First-principles data

GGA-PBE predicts that Zr3Co8Al (No. 160) (uniaxial strain ∥ [0001]: -1.2%) has a unit-cell edge length a of 4.851 Å, a cell parameter along the c axis of 23.45 Å, a density of 8.050 g/cm3, an average nearest-neighbour interatomic distance of 2.514 Å, a shortest center-to-vertex distance in the Co coordination polyhedron of 2.375 Å and a largest Co–ligand distance in the first coordination shell of 2.869 Å.
GGA-PBEsol gives In5N2P3 (No. 44) (uniaxial strain ∥ [100]: -2.25%) a unit-cell edge length a of 3.796 Å, a b-axis length of 19.77 Å, a cell parameter along the c axis of 5.499 Å, a density of 5.592 g/cm3, an average nearest-neighbour interatomic distance of 2.307 Å and a shortest center-to-vertex distance in the P coordination polyhedron of 2.484 Å.
GGA-PBEsol predicts that ScIn3Al2N6 (P3m1) has a unit-cell edge length a of 3.384 Å, a cell parameter along the c axis of 16.42 Å, a density of 5.377 g/cm3, an average nearest-neighbour interatomic distance of 2.008 Å, a shortest center-to-vertex distance in the In coordination polyhedron of 2.105 Å and a largest In–ligand distance in the first coordination shell of 2.192 Å.
PBE+U gives Fe4Sn2O9F2 (No. 12) a unit-cell edge length a of 13.51 Å, a b-axis length of 3.297 Å, a cell parameter along the c axis of 11.57 Å and a β (conventional cell) of 116.3 degrees.